Compound  System  Functional  In off-centering distance d_off [Å]
zinc-blende GeSi  Si-site In, ordered approximant, net defect charge -1 e  r2SCAN  0.00